Calculated properties

Al2Ga2Pr [I4/mmm, tetragonal] | r2SCAN meta-GGA (remark: 4f moments left out) | magnetic moment per atom: 0.0 μ_B/atom
Hg5PdPr [P4/mmm, tetragonal] | r2SCAN meta-GGA (remark: 4f moments left out) | magnetic moment per atom: 0.0 μ_B/atom
Sc6MgS8 [P-1, triclinic] | r2SCAN meta-GGA | magnetic moment per atom: 0.0 μ_B/atom
AlFe5Mn2 [R-3m, rhombohedral] | r2SCAN meta-GGA | magnetic moment per atom: 2.4 μ_B/atom
Ni3TiSc2 [Immm, orthorhombic] | r2SCAN meta-GGA | magnetic moment per atom: 0.0 μ_B/atom
Ba24Pt3Ti20O72C [P3m1, trigonal] | r2SCAN meta-GGA | magnetic moment per atom: 0.0 μ_B/atom
Cu5Pt2Ge [Pbam, orthorhombic] | r2SCAN meta-GGA | magnetic moment per atom: 0.0 μ_B/atom
ZrY8N6 [R-3, rhombohedral] | r2SCAN+rVV10 | magnetic moment per atom: 0.0 μ_B/atom
RuIn31Te16S32 [Cm, monoclinic] | r2SCAN+rVV10 (remark: the magnetic order is undecided) | magnetic moment per atom: 0.0 μ_B/atom
LuPd2Cu [Pnma] | r2SCAN meta-GGA | magnetic moment per atom: 0.0 μ_B/atom
Ag4Mg8Sr [I4/mmm, tetragonal] | r2SCAN meta-GGA | magnetic moment per atom: 0.0 μ_B/atom
GaZr2Si [Amm2, orthorhombic] | r2SCAN meta-GGA | magnetic moment per atom: 0.0 μ_B/atom
MoRb2As2O9 [P-1, triclinic] | r2SCAN+rVV10 | magnetic moment per atom: 0.0 μ_B/atom
Bi3SbS6 [P21/m, monoclinic] | HSE06 hybrid DFT | magnetic moment per atom: 0.0 μ_B/atom
Rh2SrSb2 [P4/nmm, tetragonal] | r2SCAN+rVV10 (remark: the magnetic order is undecided) | magnetic moment per atom: 0.0 μ_B/atom
V4SrRaN8 [P-31m, trigonal] | r2SCAN meta-GGA | magnetic moment per atom: 0.0 μ_B/atom